First-principles data

## rock-salt TiC, Ge<sub>C</sub>, on 1 of 27 sublattice sites
r2SCAN meta-GGA results
unit-cell parameter a: 4.361 Å
average bond length at the dopant site (6 nearest neighbors): 2.356 Å
ΔV<sub>atom</sub>/V<sub>atom</sub>: 2.316 %

## La<sub>2</sub>Zr<sub>2</sub>O<sub>7</sub> (Fd-3m), Ge<sub>O</sub> (next to 4 La), on 1 of 28 sublattice sites
DD-RSH-CAM results
calculated widest gap in the density of states around E<sub>F</sub>: 3.200 eV
calculated HOMO-LUMO gap: 2.977 eV

## HfCuGe2 (P4/nmm), (100) surface, 5.6 Å film
HSE06 hybrid DFT results
workfunction: 4.36 eV

## Ba<sub>2</sub>HfOS<sub>3</sub> (Immm), (0 1 0) face, 5.0 Å slab
HSEsol results
calculated E<sub>g</sub>^dir: 3.670 eV

## VWB<sub>4</sub> (Pmmm)
PBEsol+DMFT results
calculated E<sub>g</sub>: 0.00 eV

## Nb<sub>2</sub>TiC<sub>3</sub> (C2/m), O<sub>C</sub> (site 1 of 2), on 1 of 18 sublattice sites
HISS results
density of electronic states g(E) within roughly 0.4 eV on either side of the Fermi level: 0.216 states/eV per atom

## Hf<sub>8</sub>C<sub>4</sub>N (R-3m)
r2SCAN+SOC results
density of electronic states g(E) within roughly 0.4 eV on either side of the Fermi level: 0.343 states/eV per atom

## Ba2CaCu2ZnO6 (P4/mmm), (101) surface, 3.7 Å film
r2SCAN meta-GGA results
density of electronic states g(E) within roughly 0.2 eV on either side of the Fermi level: 0.458 states/eV per atom

## Zr<sub>2</sub>Mo<sub>3</sub>Si<sub>4</sub> (P2<sub>1</sub>/c), Vac<sub>Zr</sub><sup>×</sup>, 36-site supercell, all Δμ = 0 relative to the elemental phases
GGA-PBEsol results
E<sub>f</sub>: 3.13 eV

## Al<sub>4</sub>PAs<sub>2</sub>Sb (I-42m)
MACE-MPA-0 (machine-learned potential) results
remark: without LO-TO splitting
maximum zone-center phonon frequency (no LO-TO splitting): 382 cm^-1

## HfMn<sub>2</sub>Pt<sub>9</sub> (P4/mmm), Ag<sub>Pt</sub> (site 4 of 4), 2.78% Ag substitution
r2SCAN meta-GGA results
unit-cell parameter a: 3.953 Å
c: 11.81 Å
average bond length at the dopant site (12 nearest neighbors): 2.818 Å
ΔV<sub>atom</sub>/V<sub>atom</sub>: 0.278 %

## ZnVO<sub>3</sub> (P-1), (0 0 1) face, 5.0 Å slab
HSE06 hybrid DFT results
net magnetic moment μ: 0.20 Bohr magnetons per atom

## BaSi<sub>2</sub> (P4<sub>3</sub>32), Mn<sub>Si</sub>, on 1 of 16 sublattice sites
HISS results
calculated HOMO-LUMO gap: 0.173 eV
maximum site-projected spin moment: 4.464 μ_B

## gamma-WO<sub>3</sub>, Cd<sub>W</sub> (site 2 of 2), on 1 of 8 sublattice sites
r2SCAN meta-GGA results
unit-cell parameter a: 7.454 Å
cell parameter along the b axis: 7.835 Å
c: 10.40 Å
average bond length at the dopant site (6 nearest neighbors): 2.219 Å
ΔV<sub>atom</sub>/V<sub>atom</sub>: 2.530 %

## CsMg<sub>2</sub>Cd<sub>2</sub>As<sub>3</sub> (Pmmm), As<sub>i</sub><sup>×</sup>, 32 atoms per supercell
GGA-PBEsol results
remark: doubtful
net spin magnetic moment per cell: 0.333 μ_B
maximum site-projected spin moment: 0.062 μ_B

## LaAsP (P2<sub>1</sub>/c)
r2SCAN meta-GGA results
unit-cell parameter a: 4.172 Å
cell parameter along the b axis: 6.859 Å
c: 10.58 Å
cell angle beta (conventional cell): 106.2 degrees

## Ga<sub>4</sub>AlP<sub>3</sub>As<sub>2</sub> (R3m)
GGA-PBEsol results
hole eff. mass (directional harmonic avg.): 0.168 m_e
arithmetic mean of the Voigt and Reuss shear moduli: 47.55 GPa
Young's modulus (Voigt–Reuss–Hill average): 118.8 GPa
elastic modulus C<sub>11</sub>: 151.0 GPa
elastic modulus C<sub>12</sub>: 47.59 GPa

## Zr4BTe4 (C2/m)
HSE06 hybrid DFT results
remark: doubtful: it includes the strain energy of another functional's geometry
E<sub>f</sub>: -1.07 eV per atom

## CaGa<sub>4</sub>O<sub>7</sub> (C2/c), Ti<sub>Ga</sub> (site 2 of 2), on 1 of 8 sublattice sites
r2SCAN meta-GGA results
net spin magnetic moment per cell: 0.944 μ_B
maximum site-projected spin moment: 0.576 μ_B

## BiSb<sub>2</sub>Te<sub>4</sub> (R-3m)
DFT-LDA results
E<sub>f</sub>: -0.10 eV per atom

## Sn<sub>6</sub>Se<sub>5</sub> (C2/m)
GGA-PBEsol results
average volume per atom: 25.9 Å^3/atom

## Mg<sub>2</sub>PdGa<sub>8</sub> (P4/mmm)
GGA-PBEsol results
density of electronic states g(E) within roughly 0.4 eV on either side of the Fermi level: 0.358 states/eV per atom

## Heusler YAu<sub>2</sub>In, (1 1 0) face, 4.9 Å slab
HSE06 hybrid DFT results
workfunction: 3.96 eV

## HfS<sub>2</sub> (R-3m)
DFT-LDA results
calculated E<sub>g</sub>: 0.96 eV
measured: HfS2 (P-3m1): band gap = 2.0 eV (indirect)

## Ge<sub>4</sub>SSe<sub>3</sub> (P2<sub>1</sub>), I<sub>Se</sub> (site 1 of 3), on 1 of 12 sublattice sites
GAM results
remark: doubtful: it includes the strain energy of another functional's geometry
substitutional energy: 1.19 eV

## InGaAlP<sub>3</sub> (Cmc2<sub>1</sub>), (1 1 0) face, 11.6 Å slab
PBEsol+D3(BJ) results
calculated E<sub>g</sub>: 1.59 eV

## rock-salt NbC (Fm-3m), Fe substituting for Nb, 1 in 27
r2SCAN meta-GGA results
density of electronic states g(E) within roughly 0.4 eV on either side of the Fermi level: 0.345 states/eV per atom
spin polarization near the Fermi level: -5.97 %
net spin magnetic moment per cell: 3.937 μ_B
maximum site-projected spin moment: 3.300 μ_B

## infinite-layer SrCuO2 (P4/mmm), Ba substituting for Sr, 1 in 8
r2SCAN+SOC results
substitutional energy: 0.71 eV

## FrCdCl<sub>3</sub> (P6<sub>3</sub>/mmc), S<sub>Cl</sub>, on 1 of 18 sublattice sites
GGA-PBEsol results
net spin magnetic moment per cell: 0.999 μ_B
maximum site-projected spin moment: 0.494 μ_B

## CaLaZnIn (F-43m)
DFT-LDA results
density of electronic states g(E) within roughly 0.2 eV on either side of the Fermi level: 0.559 states/eV per atom
Fermi-surface average of v<sub>F</sub>: 4.220 10⁵ m/s

## orthorhombic TiNiSi (Pnma), neutral Ni-on-Ti antisite, 24-atom cell, from the pure elements
DFT-LDA results
remark: doubtful: it includes the strain energy of another functional's geometry
E<sub>f</sub>: 2.27 eV

## TiIrCuAl (F-43m)
HISS+SOC results
density of electronic states g(E) within roughly 0.2 eV on either side of the Fermi level: 0.610 states/eV per atom
Fermi-surface average of v<sub>F</sub>: 3.676 10⁵ m/s